compound, case, theory, remark, result
amorphous InGaZnO4 generated with a cooling rate of 3 K/ps, "Zn atom (bonded to 4 O; 3.76 Å from the defect) at an O vacancy holding two H (charge +2; as one H on metal and a hydroxyl; the missing O was bonded to 1 In, 1 Ga and 2 Zn; nearest metals Ga at 1.9 Å, Zn at 2.1 Å, Zn at 2.5 Å, In at 2.6 Å and Ga at 3.5 Å)", r²SCAN, "not checked against measurements; a learned potential made the glass; includes a lasting rearrangement of the glass; without the cell's charged background, about 0.2 eV higher per unit of positive charge; with the core hole its sign may differ", "Zn 1s BE shift (initial state only) vs. mean Zn BE of the defect-free film 0.29 eV; initial-state contribution to the Zn 1s binding energy shift, referenced to the same atom with no defect present 0.15 eV"
Ge–Si bond-breaking reaction of the SiGe model cluster Ge(SiH3)(OH)2-SiH3 with HF and AcOH in water, "microsolvated by 3 additional H2O, c(preassociated etchant) = 1 mol/L, associative path", ωB97M-V/SMD//B3LYP-D4, this method missed its lab check; the change with temperature is unreliable; ωB97M-V's barriers for Ge and SiGe are far above those from measured etch rates, Gibbs energy of activation at 80 °C taken as the largest increase from the reactants or any preceding minimum 150.5 kJ mol⁻¹; log10 of the per-bond transition state theory rate in s⁻¹ at 80 °C with 1 M preformed etchant complex -9.4
amorphous HfO2 film surface with an areal OH density of 6.7/nm², "pyridine adsorbed, supercell area of 1.19 nm²", transition-state theory on HSE06-D3(BJ)//r2SCAN+rVV10, not checked against measurements; one patch of a glass that a learned potential made, Arrhenius activation energy of molecular desorption at 250 °C 1.36 eV; log10 of the molecular desorption rate constant in s⁻¹ at 150 °C 0.9; log10 of the molecular desorption rate constant in s⁻¹ at 250 °C 4.0; log10 of the molecular desorption rate constant in s⁻¹ at 350 °C 6.1; log10 of the molecular desorption rate constant in s⁻¹ at 450 °C 7.5
fluorite calcium fluoride, point defect B_Ca, HSE06, a charge may not be stable; a further charge may be stable; this method missed its lab check, q_min (lowest stable charge state) -3 e